Calculated properties

largely disordered CaIr gate on amorphous Al2O3, with 2 O/nm² at the interface
functional: r2SCAN
remark: a learned potential made the glass; this method failed its lab check
effective work function (EWF): 3.078 eV

crystalline IrNi gate on amorphous Al2O3, with 7 O/nm² at the interface
functional: r2SCAN
remark: a learned potential made the glass; this method failed its lab check
effective work function (EWF): 6.272 eV

AgGa on amorphous SiO2
functional: r2SCAN
remark: a learned potential made the glass
effective work function (EWF): 4.102 eV
work function Φ of the detached electrode: 4.287 eV
ideal work of separation with unrelaxed surfaces: 0.064 J/m²

crystalline Ta3Al gate on amorphous ZrO2, with 7 O/nm² at the interface
functional: r2SCAN
remark: a learned potential made the glass; this method failed its lab check
effective work function (EWF): 3.704 eV

crystalline Mo3AlN4 on amorphous Al2O3 with 2 O/nm² between them
functional: r2SCAN
remark: a learned potential made the glass; this method failed its lab check
effective work function (EWF): 4.285 eV

crystalline TaVN2 gate on amorphous Al2O3
functional: r2SCAN
remark: a learned potential made the glass; this method failed its lab check
effective work function (EWF): 3.004 eV

LuTi gate on amorphous HfO2
functional: r2SCAN
remark: a learned potential made the glass; this method failed a lab check: effective work function on HfO₂
effective work function (EWF): 3.299 eV

MgZr gate on amorphous ZrO2
functional: r2SCAN
remark: a learned potential made the glass; this method failed a lab check: effective work function on HfO₂
effective work function (EWF): 3.623 eV

largely disordered Sr3Mo on amorphous ZrO2 with 2 O/nm² between them
functional: r2SCAN
remark: a learned potential made the glass; this method failed its lab check
effective work function (EWF): 3.431 eV

crystalline Mo3W gate on amorphous Al2O3, with 7 O/nm² at the interface
functional: r2SCAN
remark: a learned potential made the glass; this method failed its lab check
effective work function (EWF): 5.067 eV

crystalline WN on amorphous HfSiO4 with 2 O/nm² between them
functional: r2SCAN
remark: a learned potential made the glass; this method failed its lab check
effective work function (EWF): 4.697 eV

crystalline Ir3Hf gate on amorphous HfO2, with 7 O/nm² at the interface
functional: r2SCAN
remark: a learned potential made the glass; this method failed its lab check
effective work function (EWF): 5.236 eV

crystalline Lu gate on amorphous ZrO2
functional: r2SCAN
remark: a learned potential made the glass; this method failed its lab check
effective work function (EWF): 3.578 eV

crystalline Ta3ZrN4 gate on amorphous ZrO2
functional: r2SCAN
remark: a learned potential made the glass; this method failed its lab check
effective work function (EWF): 4.242 eV

Cr gate on amorphous HfO2
functional: r2SCAN
remark: a learned potential made the glass; this method failed a lab check: effective work function on HfO₂
effective work function (EWF): 3.878 eV

crystalline Ta3Re gate on amorphous ZrO2, with 2 O/nm² at the interface
functional: r2SCAN
remark: a learned potential made the glass; this method failed its lab check
effective work function (EWF): 3.607 eV

crystalline Zr3ScN4 on amorphous ZrO2 with 2 O/nm² between them
functional: r2SCAN
remark: a learned potential made the glass; this method failed its lab check
effective work function (EWF): 3.622 eV

Sb3Ru on amorphous HfO2
functional: r2SCAN
remark: a learned potential made the glass; this method failed a lab check: effective work function on HfO₂
effective work function (EWF): 4.840 eV

crystalline MoZr gate on amorphous Al2O3, with 4.5 O/nm² at the interface
functional: r2SCAN
remark: a learned potential made the glass; this method failed its lab check
effective work function (EWF): 3.868 eV

crystalline Nb3TiC4 gate on amorphous ZrO2, with 7 O/nm² at the interface
functional: r2SCAN
remark: a learned potential made the glass; this method failed its lab check
effective work function (EWF): 4.058 eV

crystalline V3WN4 gate on amorphous HfSiO4, with 2 O/nm² at the interface
functional: r2SCAN
remark: a learned potential made the glass; this method failed its lab check
effective work function (EWF): 4.816 eV

largely disordered Al3Pb gate on amorphous HfO2
functional: r2SCAN
remark: a learned potential made the glass; this method failed its lab check
effective work function (EWF): 3.562 eV

crystalline W3Ir gate on amorphous HfO2
functional: r2SCAN
remark: a learned potential made the glass; this method failed its lab check
effective work function (EWF): 4.231 eV

crystalline Zr3AlN4 gate on amorphous Al2O3
functional: r2SCAN
remark: a learned potential made the glass; this method failed its lab check
effective work function (EWF): 5.126 eV

CdTa gate on amorphous SiO2
functional: r2SCAN
remark: a learned potential made the glass
effective work function (EWF): 3.672 eV
work function Φ of the detached electrode: 3.827 eV
ideal work of separation with unrelaxed surfaces: 0.303 J/m²

NbPt gate on amorphous SiO2
functional: r2SCAN
remark: a learned potential made the glass
effective work function (EWF): 4.260 eV
work function Φ of the detached electrode: 4.273 eV
ideal work of separation with unrelaxed surfaces: 1.182 J/m²

crystalline NbAlN2 gate on amorphous ZrO2, with 2 O/nm² at the interface
functional: r2SCAN
remark: a learned potential made the glass; this method failed its lab check
effective work function (EWF): 3.623 eV

crystalline Tc on amorphous ZrO2 with 2 O/nm² between them
functional: r2SCAN
remark: a learned potential made the glass; this method failed its lab check
effective work function (EWF): 4.386 eV

crystalline Os3Ti on amorphous HfO2
functional: r2SCAN
remark: a learned potential made the glass; this method failed its lab check
effective work function (EWF): 4.282 eV

crystalline Mo gate on amorphous HfSiO4, with 2 O/nm² at the interface
functional: r2SCAN
remark: a learned potential made the glass; this method failed its lab check
effective work function (EWF): 4.283 eV

crystalline Pt3Ta gate on amorphous HfSiO4, with 4.5 O/nm² at the interface
functional: r2SCAN
remark: a learned potential made the glass; this method failed its lab check
effective work function (EWF): 5.796 eV

Ti3Pt gate on amorphous ZrO2
functional: r2SCAN
remark: a learned potential made the glass; this method failed a lab check: effective work function on HfO₂
effective work function (EWF): 3.805 eV